Simulation summary

r²SCAN+rVV10 gives NH$_2$ adsorbed on bare Ti-terminated TiN(111) (coverage 1.08 per nm², intact) (remark: the slab's magnetism is unchecked; the slab's magnetism is probably much exaggerated) a shortest adsorbate–surface N–Ti distance of 2.15 Å and a largest change in nitrogen-hydrogen bond length on adsorption of 0.002 Å.

r²SCAN+rVV10 predicts that SiMe3(NMe2) adsorbed on bare rutile TiO2(110) (coverage 0.87 per nm², intact) has a shortest adsorbate–surface N–Ti distance of 2.62 Å, a largest change in silicon-nitrogen bond length on adsorption of 0.090 Å, a largest change in carbon-nitrogen bond length on adsorption of 0.036 Å and a largest change in silicon-carbon bond length on adsorption of -0.013 Å.